First-principles data

We ran LAK with a full core hole on r2SCAN geometries on an O atom (neighbours Ga at 1.90 Å (which has 6 O), Ga at 1.93 Å (5 O), In at 2.06 Å (6 O)) in amorphous InGaO_x (In/Ga = 2/1) (quenched structure 2, no defects, broadening of 1 eV, energy axis shifted so the ZnO peak matches experiment) (remark: not checked against measurements; a learned potential made the glass) and found that its O K-edge XAS peak cross-section (1st of 3 peaks) is 0.95 Mb, its O K-edge absorption cross section at the 2nd of 3 peaks is 0.76 Mb and its O K-edge absorption cross section at the 3rd of 3 peaks is 0.82 Mb.
When an O atom (neighbours Ga at 1.81 Å (which has 4 O), Zn at 1.84 Å (3 O), Zn at 1.91 Å (4 O)) in underdense amorphous InGaZnO4 of density 4.75 g/cm³ (quenched structure 7, no defects, broadening of 1 eV, energy axis shifted so the ZnO peak matches experiment) is calculated with LAK with a full core hole on r2SCAN geometries (remark: not checked against measurements; a learned potential made the glass), the σ_abs at the only O K-edge peak is 1.15 Mb.